First-principles data

We ran r²SCAN on the (100) surface of LaAu2GaSi (P4/nmm) (4.3 Å film) and found that its density of states N(E) averaged over approximately E_F ± 0.2 eV is 0.728 states/eV per atom.